{"formula": "SiO2(101) (α-cristobalite, single SiOH: 4.9 nm⁻²)", "case": "O atom (in C8H21HfO4; bonded to H, C and Hf; donating an H bond to O) of reacted Hf(OEt)4 (turned into C8H21HfO4 (with H from the slab, on O)), areal coverage of 0.61 per square nanometer", "xc": "PBEsol ΔSCF on r2SCAN+rVV10 geometries", "remark": "not checked against measurements; other products may be lower", "core-level O 1s binding-energy shift (relative to O bonded to C and Hf in gaseous Hf(OEt)4) [eV]": 1.93}
{"formula": "bare NiAl(110)", "case": "O atom (bonded to C, and to Al of the surface; one of 2 alike) of intact adsorbed CO2, coverage 1.08 per nm²", "xc": "r2SCAN ΔSCF on r2SCAN+rVV10 geometries", "remark": "not checked against measurements; at best metastable, as a reacted form is lower", "chemical shift of the oxygen 1s binding energy relative to oxygen bonded to carbon in CO2 vapour, corrected by adding the work function of the adsorbate-free surface [eV]": -5.55, "initial-state component of the O 1s binding energy shift with respect to O bound to C in gaseous CO2, vacuum-referenced by adding the adsorbate-free surface's work function [eV]": -1.16, "O 1s BE shift due to final-state effects, referenced to O bound to C in CO2 vapor (WF of the adsorbate-free surface added to the BE) [eV]": -4.39}
{"formula": "non-crystalline Ga-Zn oxide of metal composition Ga:Zn = 1:5", "case": "O atom (of a hydroxyl; neighbours Zn at 1.99 Å (which has 4 O), Zn at 2.09 Å (4 O), Zn at 2.10 Å (4 O); H at 0.968 Å; 0.97 Å from the defect) at interstitial H (charge +1; as a hydroxyl; nearest metals Zn at 2.4 Å, Zn at 2.6 Å, Zn at 2.6 Å, Zn at 3.0 Å and Ga at 3.0 Å)", "xc": "LAK ΔSCF on r2SCAN geometries", "remark": "a learned potential made the glass; without the cell's charged background, about 0.2 eV higher per unit of positive charge", "O 1s binding energy relative to the average for oxygen in the defect-free film [eV]": 2.20}
{"formula": "nitrided SiO2 layer on (001)-oriented Si", "case": "O atom (bonded to 2 Si at 1.60 to 1.68 Å with an angle of 153°; 2.5 Å from the defect's centre; 0.3 Å into the amorphous SiO2 from the interface) at a regular Si-Si bond with added H (charge -1; 1.2 Å into the Si from the interface) in a stack", "xc": "r2SCAN ΔSCF on HSE06 geometries", "remark": "atoms' shifts narrowly missed their lab check; one small model of the interface; atoms move off their sites", "O 1s CLS vs. mean BE inside defect-free a-SiO2 [eV]": -1.51}
{"formula": "rutile SnO2", "sg": "P42/mnm", "case": "Sb on Sn's site next to a vacancy of O, charge +1, atom: O with 2 Sn at 2.04 to 2.07 Å and 1 Sb at 2.13 Å, 2.1 Å from the defect", "xc": "HSE06 ΔSCF on r2SCAN geometries", "remark": "such values missed their lab check", "E_B(O 1s) − E_B(O 1s, perfect crystal) [eV]": 0.16}
{"formula": "SiO2 on Si0.5Ge0.5(001) strained to Si", "case": "O atom (bonded to 1 H at 0.96 Å and 1 Si at 1.61 Å with an angle of 121°; 5.3 Å into the amorphous SiO2 from the interface) in a stack", "xc": "HSE06 ΔSCF", "remark": "atoms' shifts narrowly missed their lab check; one small model of the interface; the alloy is an ordered stand-in", "core-level shift (CLS) of O 1s from its mean binding energy at interior sites of the amorphous SiO2 [eV]": -0.17}
{"formula": "amorphous InGaZnO4 (cooled at 270 K/ps)", "case": "O atom (neighbours In at 2.06 Å (which has 5 O), In at 2.06 Å (5 O), In at 2.10 Å (5 O); 3.3 Å from the defect) at an O vacancy (charge 0; the missing O was bonded to 2 In and 1 Ga; nearest metals Ga at 1.6 Å, In at 1.7 Å, In at 2.5 Å, In at 3.5 Å and In at 3.5 Å)", "xc": "r2SCAN ΔSCF", "remark": "not checked against measurements; a learned potential made the glass", "O 1s binding energy relative to the average for oxygen in the defect-free film [eV]": -0.46}
{"formula": "non-crystalline In-Zn oxide of metal composition In:Zn = 1:1", "case": "O atom (of a hydroxyl; neighbours In at 2.19 Å (which has 5 O), In at 2.48 Å (6 O), In at 2.56 Å (6 O); H at 0.969 Å; 0.97 Å from the defect) at interstitial H (charge +1; as a hydroxyl; nearest metals Zn at 2.3 Å, Zn at 2.5 Å, In at 2.6 Å, Zn at 2.9 Å and In at 2.9 Å)", "xc": "LAK ΔSCF on r2SCAN geometries", "remark": "a learned potential made the glass; without the cell's charged background, about 0.2 eV higher per unit of positive charge", "O 1s binding energy relative to the average for oxygen in the defect-free film [eV]": 1.92}
{"formula": "non-crystalline In-Zn oxide of metal composition In:Zn = 1:3", "case": "O atom (neighbours Zn at 1.93 Å (which has 4 O), Zn at 1.94 Å (4 O), Zn at 1.97 Å (4 O), Zn at 1.97 Å (4 O); 2.82 Å from the defect) at an O vacancy (charge 0; the missing O was bonded to 1 In and 3 Zn; nearest metals Zn at 1.7 Å, In at 1.9 Å, Zn at 2.1 Å, Zn at 2.4 Å and Zn at 3.2 Å)", "xc": "LAK ΔSCF on r2SCAN geometries", "remark": "not checked against measurements; a learned potential made the glass; it may ionize in a larger cell", "O 1s binding energy relative to the average for oxygen in the defect-free film [eV]": 0.05}
{"formula": "orthorhombic Hf0.5Zr0.5O2 capacitor with TiN(111) electrodes and an excess of 5.6 oxygen atoms per nm²", "case": "O atom (bonded to 3 Ti at 2.19 to 2.21 Å and 2 Zr at 2.32 to 2.39 Å; 3.0 Å from the defect's centre; 1.4 Å outside the electrode's outer plane that the polarization points away from) at C on O's site (1.4 Å outside the electrode's outer plane that the polarization points away from) in a stack", "xc": "r2SCAN ΔSCF", "remark": "atoms' shifts narrowly missed their lab check; one small model of the interface; the oxide has a head-to-head domain wall", "O 1s core-level shift (CLS) referenced to the same atom in the defect-free cell [eV]": -0.19}
{"formula": "amorphous Al2O3 on amorphous In3GaZn2O8", "case": "O atom (bonded to 1 H at 1.00 Å, 1 Zn at 2.11 Å and 2 In at 2.17 to 2.21 Å; bonded to the added H; 7.3 Å into the amorphous In3GaZn2O8 from the interface) at an O vacancy with added 2 H (charge +2; 6.0 Å into the amorphous In3GaZn2O8 from the interface) in a stack", "xc": "HSE06 ΔSCF", "remark": "atoms' shifts narrowly missed their lab check; one small model of the interface; includes a wider rearrangement of the stack; the passivant doesn't stay bonded at the defect", "O 1s core-level shift (CLS) referenced to the same atom in the defect-free cell [eV]": 2.84}
{"formula": "non-crystalline Ga-Zn oxide of metal composition Ga:Zn = 1:1", "case": "O atom (neighbours Ga at 1.83 Å (which has 4 O), Ga at 1.83 Å (4 O), Zn at 2.05 Å (5 O)), non-defective cell, melt-quench realization 1", "xc": "HSE06 ΔSCF on r2SCAN geometries", "remark": "not checked against measurements; a learned potential made the glass", "O 1s binding energy relative to the average for oxygen in the defect-free film [eV]": 0.08}